Calculated properties

| Compound | Symmetry | Theory | VRH shear modulus G [GPa] | Hill-averaged Young's modulus [GPa] | Elastic modulus C11 [GPa] | Elastic modulus C12 [GPa] | Elastic modulus C13 [GPa] | Elastic modulus C33 [GPa] |
|---|---|---|---|---|---|---|---|---|
| CaHfN₂ | R-3m | DFT-PBEsol | 140.6 | 335.7 | 396.8 | 88.01 | 78.39 | 365.5 |